Computed values

With PBE0-D3(BJ)//ωB97X-D3(BJ), we obtain for an intermediate of the gas-phase insertion HfCl4 + SiHCl → Hf(SiHCl2)Cl3 (singlet, with both the old and the new bonds, off the path) (remark: not checked against measurements) a relative enthalpy ΔH at 298 K (isolated reactants taken as zero) of -108.6 kJ mol⁻¹.

With r2SCAN-D4//ωB97X-D3(BJ), we obtain for the encounter complex in the gas-phase silyl-transfer reaction between MoF₅ and SiHCl₃ yielding Mo(SiCl₃)F₄ and HF (S = 1/2) (remark: not checked against measurements) a relative enthalpy ΔH at 298 K (isolated reactants taken as zero) of -25.3 kJ mol⁻¹.

With ωB97M-V//ωB97X-D3(BJ), we obtain for the product complex (PC) for the abstraction Zn(CH₃)₂(g) + O(g) → Zn(CH₂)(CH₃)(g) + OH(g) (S = 1) (remark: not checked against measurements; a structure keeps a stray imaginary mode) a relative enthalpy ΔH at 298 K (isolated reactants taken as zero) of -135.9 kJ mol⁻¹.

Calculations on the post-reaction complex for the gas-phase silyl transfer TaBr₅ + Si₂Cl₆ → Ta(SiCl₃)Br₄ + SiBrCl₃ (total electron spin 0) with PBE0-D3(BJ)//ωB97X-D3(BJ) (remark: not checked against measurements) yield a relative enthalpy ΔH at 298 K (isolated reactants taken as zero) of 10.2 kJ mol⁻¹.

With PBE0-D3(BJ)//ωB97X-D3(BJ), we obtain for the product complex in the MoCl₃ + SiCl₄ abstraction channel of the gas-phase MoCl₄ + SiCl₃ reaction (quartet state) (remark: not checked against measurements) a relative enthalpy ΔH at 298 K (isolated reactants taken as zero) of -125.4 kJ mol⁻¹.

Calculations on the post-reaction complex of the ligand exchange WCl₅ + GeH₄ → WHCl₄ + GeH₃Cl in the gas phase (S = 1/2) with ωB97M-V//ωB97X-D3(BJ) (remark: not checked against measurements; strong spin-orbit coupling is left out) yield a relative enthalpy ΔH at 298 K (isolated reactants taken as zero) of -12.1 kJ mol⁻¹.

Calculations on the prereactive complex in the gas-phase abstraction reaction of H atoms with W(CH₃)₆ forming W(CH₂)(CH₃)₅ and H₂ (S = 1/2) with PW6B95-D3(BJ)//ωB97X-D3(BJ) (remark: not checked against measurements) yield a relative enthalpy ΔH at 298 K (isolated reactants taken as zero) of -0.3 kJ mol⁻¹.

With PBE0-D3(BJ)//ωB97X-D3(BJ), we obtain for the reactant complex of the gas-phase ligand exchange TiH3Cl + BH3 → TiH4 + BH2Cl (singlet) (remark: not checked against measurements) a relative enthalpy ΔH at 298 K (isolated reactants taken as zero) of -258.9 kJ mol⁻¹.

With r2SCAN-D4//ωB97X-D3(BJ), we obtain for the pre-reaction complex of the gas-phase protolysis HfI₄ + HN(CH₃)₂ → Hf(N(CH₃)₂)I3 + HI (total electron spin 0) (remark: not checked against measurements) a relative enthalpy ΔH at 298 K (isolated reactants taken as zero) of -87.8 kJ mol⁻¹.

With ωB97M-V//ωB97X-D3(BJ), we obtain for the reactant complex of the gas-phase ligand exchange Mo((CH3)3CN)2(N(CH3)2)2 + Al(CH3)3 → Mo((CH3)3CN)2(N(CH3)2)(CH3) + Al(N(CH3)2)(CH3)2 (total electron spin 0) (remark: not checked against measurements) a relative enthalpy ΔH at 298 K (isolated reactants taken as zero) of -112.4 kJ mol⁻¹.

With r2SCAN-D4//ωB97X-D3(BJ), we obtain for the post-reaction complex of the ligand exchange NbF₅ + In(CH₃)₃ → Nb(CH₃)F₄ + In(CH₃)₂F in the gas phase (total electron spin 0) (remark: not checked against measurements) a relative enthalpy ΔH at 298 K (isolated reactants taken as zero) of -102.2 kJ mol⁻¹.

With PW6B95-D3(BJ)//ωB97X-D3(BJ), we obtain for the pre-reaction complex of the gas-phase protolysis Hf(NH₂)F₃ + NH₃ → Hf(NH₂)₂F₂ + HF (total electron spin 0) (remark: not checked against measurements) a relative enthalpy ΔH at 298 K (isolated reactants taken as zero) of -84.4 kJ mol⁻¹.